Computed values

* exchange reaction YCl₃(g) + AlI₃(g) → YCl₂I(g) + AlClI₂(g): ωB97X-D3(BJ) r(Y–Cl) of the reacting bond in the first reactant 2.43 Å, MBO of the reacting Y–Cl bond in reactant 1 1.02, q_Hirshfeld(Y) in the first reactant 0.87 e, length of the aluminum–iodine bond that reacts in the second reactant 2.43 Å, Mayer bond order of the second reactant's reacting aluminum–iodine bond 1.29, Hirshfeld charge on Al in the second reactant 0.35 e